Computed values

α-Al2O3 (0001) (hydroxylated, bridging OH: 15.3 nm⁻²), C atom (in a molecule with no bond to the surface; bonded to 2 H and 2 C; one of 2 alike) of intact adsorbed butanal, adsorption density 0.73 nm⁻² by r²SCAN ΔSCF on r²SCAN+rVV10 geometries → EB(C 1s) (adsorbate-free surface E_vac = 0, calibrated to one experimental line) 289.91 eV
ML WSe2, one impact of a neutral 50 eV Ar atom, incident along the normal, aimed at a point 0.1 Å from the middle of the widest gap between the top atoms, trajectory axis 1.81 Å from a surface-top Se and 1.94 Å from another surface-top Se, slab temperature 0 K, at maximum force on the projectile by r2SCAN (remark: not checked against measurements; one trajectory, not a mean) → potential energy change ΔE_pot from the resting slab and far-off projectile 14.94 eV
monoclinic Al7BN8 [Cm], Na_Al center, ordered alloy, 4-fold N-coordinated 4b site, mean host bond length 1.90 Å, pure-element chemical potentials by rev-vdW-DF2 with HSE06 band edges (remark: a lower state may be missing; not converged with the cell's size; not checked against measurements) → defect formation energy E^f for a mid-gap Fermi level 5.08 eV, stable charge state q at midgap EF -2 e
an extra Mn atom in hydrogenated amorphous silicon carbonitride (SiCN:H) with 39% H, mean over cells' lowest sites by r²SCAN+rVV10 on r²SCAN geometries (remark: not checked against measurements; the glass is a bond-switching model; charge or spin leaves the guest in some cells; inside a band) → transition level ε(3+/2+) measured from the VBM -1.09 eV
SiH3CH3(ads) → SiH2CH3(ads) + H(ads) on Si-terminated NiSi2(111), CO-precovered at 7.8 nm⁻², supercell area of 1.15 nm² by harmonic transition-state theory on rev-vdW-DF2 (remark: this method missed its lab check on clean surfaces' barriers; the layer has a lower arrangement that the search missed; the surface itself rearranges; the layer is metastable) → log10 of the reactive sticking probability at 300 °C, assuming no blocking by the layer -4.8
cubic nickel monoaluminide [Pm-3m], vacancy-mediated Bi diffusion, substituting for Al, as a complex with a vacant Al site by r2SCAN (remark: this method missed its lab check; an upper bound) → extrinsic diffusion activation energy (fixed vacancy concentration) 1.59 eV
cuprite (copper(I) oxide), Cl_O-Cl_O pair, most stable geometry for each charge state by r2SCAN (remark: not checked against measurements) → relaxation volume in charge state +1 with the Fermi level at the valence band maximum 7.8 Å³, trace of the relaxation volume tensor for q = +1, EF at the CBM 10.7 Å³
amorphous HfO2 with 6.7 OH groups/nm², C atom (in C12H33HfN4; bonded to 2 H, N and C; C-N 1.45 Å, C-C 1.52 Å; one of 3 alike) of reacted Hf(NEtMe)4 (turned into C12H33HfN4 (with H from the slab, on O)), adsorption density 0.42 nm⁻² by r²SCAN ΔSCF on r²SCAN+rVV10 geometries (remark: not checked against measurements; one small patch, and a learned potential made the glass; other products may be lower) → EB(C 1s) − EB(C 1s of C bonded to 2 H, N and C in gas-phase Hf(NEtMe)4) -0.90 eV, initial-state C 1s binding-energy shift with respect to C bonded to 2 H, N and C in the gas-phase Hf(NEtMe)4 molecule -0.16 eV, final-state term of the C 1s CLS (total minus initial-state part) relative to C bonded to 2 H, N and C in gaseous TEMAH -0.74 eV